Simulation summary

- bare W(110) surface, reaction SiMe2(nBu)(NMe2) → SiMe2(nBu)* + NMe2* (SiMe2(nBu)(NMe2) = butyl(dimethylamino)dimethylsilane), 1.13 nm² surface unit cell, gas-phase pressure of 10 Pa: transition-state theory on optB88-vdW//r2SCAN+rVV10 (remark: r2SCAN+rVV10 missed its lab check on sticking probabilities; a lower path may exist; crowded by its periodic images; the product can fall back, so it assumes a further step that takes 1 s; with estimated vibrations) base-10 logarithm of the per-site net rate in s⁻¹ at 150 °C, assuming no competing reactions 1.4, base-10 logarithm of the per-site net rate in s⁻¹ at 250 °C, assuming no competing reactions -1.0, base-10 logarithm of the per-site net rate in s⁻¹ at 350 °C, assuming no competing reactions -3.6, base-10 logarithm of the per-site net rate in s⁻¹ at 450 °C, assuming no competing reactions -5.5
- methylated amorphous SiO2 (a model of SiOCH), with 2.8 Si-CH3 and 1.4 OH per nm², reaction O-H* + Ru(chd)(CO)3 → O-Ru(CO)3(chd·H)* (Ru(chd)(CO)3 = tricarbonyl(1,3-cyclohexadiene)ruthenium), 1.45 nm² cell, gas at 10 Pa: transition-state theory on HSE06-D3(BJ)//r2SCAN+rVV10 (remark: r2SCAN+rVV10 missed its lab check on sticking probabilities; one patch of a glass that a learned potential made; the product can fall back, so it assumes a further step that takes 1 s; the slab may have a lower form) base-10 logarithm of the per-site net rate in s⁻¹ at 150 °C, assuming no competing reactions -12.3, base-10 logarithm of the per-site net rate in s⁻¹ at 250 °C, assuming no competing reactions -12.9, base-10 logarithm of the per-site net rate in s⁻¹ at 350 °C, assuming no competing reactions -13.4, base-10 logarithm of the per-site net rate in s⁻¹ at 450 °C, assuming no competing reactions -13.7
- bare Mo(110), reaction [C5H7O2]* + MoO2Br2 → Br* + [C5H7O2]MoO2Br* at a full inhibitor layer of acetylacetone (enol) (bound by Hacac → C5H7O2* + ½ H2; 3.3 per nm²), 1.54 nm² cell, gas at 10 Pa: transition-state theory on r2SCAN+rVV10 (remark: not checked against measurements; from a constrained structure, not a true saddle; the adsorbed precursor is ionized, so this holds only at about one per cell; the product can fall back, so it assumes a further step that takes 1 s; the true top may be higher; with estimated vibrations) base-10 logarithm of the per-site net rate in s⁻¹ at 250 °C, assuming no competing reactions -12.5, base-10 logarithm of the per-site net rate in s⁻¹ at 400 °C, assuming no competing reactions -13.0, base-10 logarithm of the per-site net rate in s⁻¹ at 550 °C, assuming no competing reactions -13.2
- bare Cu(111) surface, reaction RuO4 → RuO3* + O* at a full inhibitor layer of CF3COOH (bound by CF3COOH → C2O2F3* + ½ H2; 6.1 per nm²), less one molecule per cell,, 1.48 nm² surface unit cell, gas-phase pressure of 10 Pa: transition-state theory on rev-vdW-DF2//r2SCAN+rVV10 (remark: not checked against measurements; its electronic state is in doubt; the inhibitors move aside, over an unknown barrier; the product can fall back, so it assumes a further step that takes 1 s; with estimated vibrations) base-10 logarithm of the per-site net rate in s⁻¹ at 150 °C, assuming no competing reactions -7.1, base-10 logarithm of the per-site net rate in s⁻¹ at 250 °C, assuming no competing reactions -5.6, base-10 logarithm of the per-site net rate in s⁻¹ at 350 °C, assuming no competing reactions -4.6